{"formula": "KAuO2(011) deposited on TbNiSb(110)", "xc": "r²SCAN+rVV10 with HSE06 band edges", "remark": "4f levels left out", "VBO (KAuO2 − TbNiSb) [eV]": -1.86, "CBO (KAuO2 − TbNiSb) [eV]": 0.59}
{"formula": "Cu2GeSe3(010) deposited on NbRuSb(110)", "xc": "r²SCAN+rVV10 with HSE06 band edges", "VBO (Cu2GeSe3 − NbRuSb) [eV]": 0.01, "CBO (Cu2GeSe3 − NbRuSb) [eV]": -0.50}
{"formula": "NdZn(100)/CuSbS2(001)", "xc": "r²SCAN+rVV10", "minimum distance across the interface d_min [angstrom]": 2.48, "potential step due to the interface dipole [eV]": -1.80}
{"formula": "crystalline NbTaN2 gate electrode on amorphous HfO2, with 7 O/nm² at the interface", "xc": "r²SCAN with HSE06 band edges", "remark": "a learned potential made the glass; doubtful", "p-type Schottky barrier height [eV]": 2.774}
{"formula": "MoSi2(001)/Cu2CdSiTe4(001)", "xc": "r²SCAN+rVV10", "minimum distance across the interface d_min [angstrom]": 2.47, "potential step due to the interface dipole [eV]": 0.54}
{"formula": "Pbca ZnSb(100) on P-4m2 Ga2AsP(001) [zincblende (100)]", "xc": "r²SCAN+rVV10", "interfacial work of separation [J/m^2]": 0.83, "minimum distance across the interface d_min [angstrom]": 2.37, "potential step due to the interface dipole [eV]": 0.41}
{"formula": "TiO2(112) [I41/amd]/SiGe(110)", "xc": "r²SCAN+rVV10", "interfacial work of separation [J/m^2]": 1.21, "minimum distance across the interface d_min [angstrom]": 1.65, "potential step due to the interface dipole [eV]": 0.28}
{"formula": "crystalline Ru3Al gate electrode on amorphous HfO2, with 4.5 O/nm² at the interface", "xc": "DFT (r2SCAN)", "remark": "a learned potential made the glass; this method failed its lab check", "WF_eff [eV]": 4.645}
{"formula": "GeSb2Te4(0001)/Cs2TeCl6(111)", "xc": "r²SCAN+rVV10", "interfacial work of separation [J/m^2]": 0.20, "minimum distance across the interface d_min [angstrom]": 3.77, "potential step due to the interface dipole [eV]": 0.20}
{"formula": "Cl_i at the NiGe(212)/Ge(001) interface", "case": "0.78×10¹⁴ per cm²", "xc": "DFT (r2SCAN)", "remark": "another sort of site lies lower; the Fermi level reaches a band edge; an idealized interface; this method failed its lab check", "ΔΦBn (doped − undoped) [eV]": -0.07}
{"formula": "Nb5Si3 on Si(001), with segregated As", "xc": "r²SCAN with HSE06 band edges", "remark": "this method failed its lab check", "n-type Schottky barrier height [eV]": 0.40, "p-type Schottky barrier height [eV]": 0.72}
{"formula": "Al3Sc(111)/C54-structured TiSi2(010) interface", "xc": "r²SCAN+rVV10", "interfacial work of separation [J/m^2]": 2.64, "effective work of adhesion min(W_sep, 2γ_metal) [J/m^2]": 2.64, "contact angle θ [degrees]": 41, "interfacial separation [angstrom]": 1.88}